{"formula": "RuZnCd₅", "sg": "Immm", "xc": "PET-OMat-S (machine-learned potential)", "remark": "doubtful: the cell and its end members may not have kept one structure", "energy of mixing from RuZn6 and RuCd6 in the Fm-3m structure [meV/atom]": 36.57}